Computed values

Task: estimate the PET-OMat-S (machine-learned potential) result for Ag8SbP2 (C2/m).
Answer: formation energy 0.11 eV/atom

Task: estimate the MACE-MPA-0 (machine-learned potential) result for tetragonal HfZrPd12In2 (I4/mmm).
Answer: formation energy -0.68 eV/atom

Q: What does HSE06 give for tetragonal Ca2CoPtN (P4/mmm)?
A: The formation energy is -0.53 eV/atom.

Q: What does r²SCAN give for rhombohedral CdOsCl6 (R-3)?
A: The formation energy is -0.81 eV/atom.

Task: estimate the PBEsol result for cubic V6RuPd (Pm-3).
Answer: formation energy -0.22 eV/atom

Q: What does r²SCAN+rVV10 give for monoclinic CuSnS3 (P2_1/m)?
A: The formation energy is -0.34 eV/atom.

Q: What does SevenNet-l3i5 (machine-learned potential) give for tetragonal URhGa5 (P4/mmm)?
A: The formation energy is -0.44 eV/atom.

Task: estimate the r²SCAN result for monoclinic In7P6Sb (Cm).
Answer: formation energy -0.33 eV/atom

Q: What does PBEsol+D3(BJ) give for trigonal NaTlHg2Sb2 (P-3m1) (remark: doubtful: it includes the strain energy of another functional's geometry)?
A: The formation energy is -0.08 eV/atom.

Task: estimate the r²SCAN+rVV10 result for Pt3S2Se2Te2 (P3m1).
Answer: formation energy -0.40 eV/atom

Q: What does vdW-DF-C09 give for tetragonal Sr2IrPt3Al4 (P-4m2)?
A: The formation energy is -0.94 eV/atom.

Task: estimate the rVV10 result for monoclinic TiSnS2Se2 (Cm).
Answer: formation energy -0.77 eV/atom